Simulation summary

According to GGA-PBEsol, neutral antisite Al on the In sublattice in Al2GaInN4 (Pm, no. 6) (32-atom host supercell) has an average outward displacement of the defect's nearest neighbors of -0.195 Å and a maximum host-atom displacement of 0.205 Å.

At the HSE level, Se incorporated on the Br sublattice in a sheet of LiO4Br (substituted fraction x = 1/4) shows a valence band maximum below the vacuum level of 9.49 eV.

At the optB88-vdW level, Bi3Cs4Cl3 (Cm, no. 8) shows an E_f of -1.21 eV atom⁻¹.

At the GGA-PBEsol level, the (100) face of VHfO4 (P-42_1m, no. 113) (4.7 Å thin film) shows a surface formation energy of 1.08 J/m2.